Compound, Space group, Case, Functional, Remark, Result
Al2O3 on As-terminated In0.5Ga0.5As(001), -, "As atom (bonded to 1 Al at 2.47 Å, 1 As at 2.55 Å, 1 Ga at 2.55 Å and 1 In at 2.75 Å; 2.5 Å from the defect's centre; 1.1 Å into the In0.5Ga0.5As from the interface) at an As dangling bond (backed by one Al, one Ga and one In) (charge +1; 0.9 Å into the In0.5Ga0.5As from the interface) in a stack", r2SCAN ΔSCF on HSE06 geometries, atoms' shifts narrowly missed their lab check; one small model of the interface; the alloy is an ordered stand-in; atoms move off their sites; the defect has rebonded away from its first site, "ΔBE (As 3d, same atom, with defect minus without) 1.26 eV"
quartz (SiO₂), P3₂21, "Oᵢ–As_Si center, charge -1, atom: As with 5 O at 1.73 to 1.80 Å, part of the defect", r2SCAN ΔSCF, such values missed their lab check, As 3d XPS chemical shift vs. As on the Si site (q = +1) -3.50 eV; initial-state contribution to the As 3d core-level shift relative to substitutional As on the Si site in charge state +1 -3.37 eV; final-state component of the As 3d CLS (vs. As_Si with q = +1) -0.13 eV
zinc-blende GaAs, F-43m, "B on Ga's site next to a vacancy of As, charge +1, atom: As with 1 B at 2.05 Å and 3 Ga at 2.51 to 2.52 Å, 2.1 Å from the defect", PBEsol ΔSCF on r2SCAN geometries, such values missed their lab check; one k-point can split like atoms by about 0.3 eV, As 3d core-level shift (CLS) referenced to the ideal bulk crystal 0.47 eV
CuAu-type InGaAs₂, -, "point defect Ti_Ga, In and Ga in alternate (001) planes (the real alloy is mostly random), charge +1, atom: As with 1 Ti at 2.48 Å, 1 Ga at 2.51 Å and 2 In at 2.67 Å, 2.5 Å from the defect", HSE06 ΔSCF on r2SCAN geometries, such values missed their lab check; one k-point can split like atoms by about 0.3 eV, As 3d core-level shift (CLS) referenced to the ideal bulk crystal 0.15 eV
rutile GeO₂, -, "Hᵢ–As_Ge center, charge 0, atom: As with 6 O at 1.86 to 2.31 Å, part of the defect", PBEsol ΔSCF on r2SCAN geometries, such values missed their lab check, As 3d XPS chemical shift vs. As on the Ge site (q = +1) -2.16 eV
zinc blende BAs, -, "point defect Sb_B, charge +2, atom: As with 3 B at 2.05 Å and 1 Sb at 2.46 Å, 2.5 Å from the defect", HSE06 ΔSCF on r2SCAN geometries, such values missed their lab check, As 3d core-level shift (CLS) referenced to the ideal bulk crystal 1.32 eV
diamond cubic Si, Fd-3m, "Te_Si–As_Si center, charge +1, atom: As with 3 Si at 2.35 to 2.36 Å, part of the defect", PBEsol ΔSCF on r2SCAN geometries, such values missed their lab check; one k-point can split like atoms by about 0.3 eV, As 3d XPS chemical shift vs. As on the Si site (q = +1) -1.02 eV